Calculated properties

ordered CsTa₀.₂₅Nb₀.₇₅N₂ in P4̄ by DFT-LDA -> CBM effective mass 0.40 mₑ
C₂N₄O₄Te₃ in C2/c, uniaxially strained by -2.4% along [010] by TM -> computed smallest valence-to-conduction band gap at the same k-point 0.774 eV
Ta₈Nb₂Pd in C2/m, uniaxially strained by -1.6% along [010] by SevenNet-0 (machine-learned potential) -> average volume per atom 18.0 Å3/atom
MgB₂GeO₆ in R3̄ by hybrid DFT (HSE06) -> computed smallest valence-to-conduction band gap at the same k-point 6.835 eV, median ħω of optical transitions 14.43 eV